Simulation summary

TiNi15Cu14H16 (P1)
functional: DFT (r2SCAN)
volume: 8.0 Å³/atom